r2SCAN+rVV10 run on a parallel bilayer of SnS2 on GaS in AbbA BcA stacking, sites lettered from the bottom, anions in capitals, strained to a common lattice (remark: not checked against measurements) finished: interlayer spacing between the facing atomic planes = 3.149 Å, electrostatic potential step (vacuum above minus below) = -29.2 mV, interlayer shear mode of rigid layers = 16.7 cm-1, interlayer breathing mode of rigid layers = 31.3 cm-1, electron transfer from the lower layer to the upper = 1.29 ×10¹² cm⁻²